First-principles data

crystal  space group  case  method  remark  result
ScBiSb2Te6  R3m  Bi-site Hf, 1 out of 4  RS-DDH  -  calculated widest DOS gap near the Fermi level E_F 0.520 eV; calculated E_LUMO − E_HOMO 0.000 eV; total spin moment per cell 1 μ_B; largest local spin magnetic moment μ_spin 0.274 μ_B
KNaLi2S2  P4mm  neutral vacancy on the Li sublattice, 24-atom simulation cell  AM05  -  total spin moment per cell 1 μ_B; largest local spin magnetic moment μ_spin 0.243 μ_B
Hf5S7Se3  Cm  sheet, 2-layer stack  rVV10  -  EA 5.19 eV
Ba4Cu2O4IClBr2  Amm2  -  DFT (LDA)  doubtful: it relaxed to a cell whose proportions differ from the given one's by over 8%  heat of formation -2.34 eV/atom
B2 YbZn  Pm-3m  -  r2SCAN+D3(BJ)  -  electronic DOS in a window of about ±0.4 eV centered on the Fermi energy 3.865 states/eV per atom
GeSi5(001)  P2/c  12.3 Å layer with hydrogen surface passivation  HISS  doubtful: the cells may differ in a second way, such as a distortion that only some of them made, so their differences needn't come from the stated change  ionisation energy 5.59 eV
Ca3PBr3  Pm-3m  Cu substituting for Ca, 16.7% Cu  r2SCAN+D3(BJ)  -  total spin moment per cell 1 μ_B; largest local spin magnetic moment μ_spin 0.245 μ_B
ScSe2  -  Sc-site Ti in a sheet, 1 out of 12  DFT-r2SCAN  -  ionisation energy 5.74 eV
Bi4SeTe5(010)  C2/m  8.7 Å slab  mBEEF  -  calculated lowest direct bandgap 0.341 eV
Ir2Si  Pnma  Si-site Co, 1 out of 8  DFT-PBEsol  -  substitutional energy 2.32 eV
NbIrNi4  F-43m  neutral vacancy on the Ni sublattice, 24-atom simulation cell  HSE03  doubtful  total spin moment per cell 11.23 μ_B
Pb5CdSe6(010)  C2/m  19.1 Å slab  BLYP  doubtful: it includes the strain energy of another functional's geometry  surface energy σ 0.20 J/m²
HfTi2Ge2  P4/mbm  -  DFT-PBEsol  -  electronic DOS in a window of about ±0.2 eV centered on the Fermi energy 0.762 states/eV per atom; Hill shear modulus 92.54 GPa; Hill Young's modulus E_H 227.8 GPa; elastic modulus C11 298.3 GPa; elastic modulus C12 70.36 GPa; elastic modulus C13 85.09 GPa
InSc3O6  Cm  -  DFT-r2SCAN  -  mean bond length at the Sc site for 6-fold coordination 2.156 angstrom
Sn4SeSTe2  Pm  -  RPA@r2SCAN  -  heat of formation -0.36 eV/atom
Hf2TiVO8  Pmmm  Ta substituting for Hf (site 1 of 2), 1 in 6  r2SCAN-L  -  electronic DOS in a window of about ±0.4 eV centered on the Fermi energy 0.243 states/eV per atom; spin polarisation in the vicinity of the Fermi level 73.17 %; total spin moment per cell 4 μ_B; largest local spin magnetic moment μ_spin 1.334 μ_B
MgY4Zn2Al(10-10)  R-3m  7.3 Å slab  r2SCAN+D3(BJ)-ATM  -  work function Φ 3.33 eV
YZr2N3  I4/mmm  -  TM  doubtful: it includes the strain energy of another functional's geometry  heat of formation -1.85 eV/atom
LaY4Ag  P4/mmm  -  DFT (LDA)  -  electronic DOS in a window of about ±0.4 eV centered on the Fermi energy 1.457 states/eV per atom
Mg2SnSiAs4(100)  I-4  15.0 Å slab  DFT-PBEsol  -  calculated band gap 1.01 eV
CaIr2SiGe  P4/nmm  -  DFT-PBEsol  without LO-TO splitting  highest optical phonon frequency at Γ 450 1/cm
Mg5RhAg  P4/mmm  -  LAK  -  electronic DOS in a window of about ±0.4 eV centered on the Fermi energy 0.371 states/eV per atom
Nb4Ru  C2/m  -  DFT-r2SCAN  -  electronic DOS in a window of about ±0.4 eV centered on the Fermi energy 0.647 states/eV per atom
NaSnF2Cl(001)  P21/m  7.7 Å slab  HISS  doubtful: it includes the strain energy of another functional's geometry  surface energy σ 0.10 J/m²
Rb2KOCl(110)  Cmcm  15.8 Å slab  DFT-PBEsol  -  calculated lowest direct bandgap 0.901 eV
GeBi4Te7  P-3m1  Mo substituting for Ge, 1 in 4  rVV10  doubtful: the moment doesn't fit the electron count, so bands are partly filled on this k-mesh  total spin moment per cell 3.725 μ_B; largest local spin magnetic moment μ_spin 2.466 μ_B
In3GaPSb3(11-20)  R3m  4.4 Å slab  DFT-r2SCAN  -  ionisation energy 5.16 eV
Au4Cu  C2/m  neutral H interstitial defect, 30-atom cell, Au-rich growth conditions  DFT-r2SCAN  -  energy of formation 0.83 eV
WMo2CrN4  P-6m2  -  DFT (LDA)  -  electronic DOS in a window of about ±0.2 eV centered on the Fermi energy 0.514 states/eV per atom
orthorhombic silver indium sulfide(100)  -  7.0 Å slab  DFT-HSE06  -  ionisation energy 6.44 eV
CrZnSF5  P1  Zn-site Al (4-fold site), 1 out of 4  DFT-r2SCAN  doubtful: the run may have ended in a false, metastable or unconverged electronic or spin state  total spin moment per cell 13 μ_B
V2TiMoO8(100)  Cmm2  9.7 Å slab  DFT-r2SCAN  doubtful  net magnetic moment μ 0.17 μB per atom